Simulation summary

monoclinic ordered InP₀.₃₇₅Sb₀.₆₂₅ [Cm, no. 8] was studied in N12, where its formation energy per atom equals -0.05 eV/atom.
rhombohedral Al1 In2 N4 Sc1 [R3m, no. 160] was studied in vdW-DF3-opt2 (remark: doubtful: it includes the strain energy of another functional's geometry), where its formation energy per atom equals -0.74 eV/atom.
trigonal Al2 Mo1 N4 W1 [P3m1, no. 156] was studied in r²SCAN+SOC (remark: doubtful: it includes the strain energy of another functional's geometry), where its formation energy per atom equals -0.84 eV/atom.
Within r2SCAN, orthorhombic ordered Sn₁.₅Si₁.₅N₄ [Imm2, no. 44] (remark: doubtful: two programs disagree under PBEsol) is found to have a formation energy per atom of -0.29 eV/atom.
Within HSE06, monoclinic O4 Ti1 V1 [P2₁/m, no. 11] is found to have a formation energy per atom of -2.90 eV/atom.
tetragonal Au4 Bi1 Sb1 Sr4 [P4/m, no. 83] was studied in HSE06 (remark: doubtful: it includes the strain energy of another functional's geometry), where its formation energy per atom equals -0.74 eV/atom.
tetragonal Cl5 Fr2 O1 Ta1 [I4mm, no. 107] was studied in PBEsol, where its formation energy per atom equals -1.94 eV/atom.
tetragonal Al1 Bi1 Pt2 Zr2 [I4̄2d, no. 122] was studied in HSE06 (remark: doubtful: it includes the strain energy of another functional's geometry), where its formation energy per atom equals -1.11 eV/atom.